We ran r2SCAN+D4 on Mg2SbSe2 (space group P63/mmc) (on the lattice of Mg2SbTe2) (remark: doubtful) and found that its density of states within about 0.2 eV of the Fermi level is 1.204 states/eV per atom.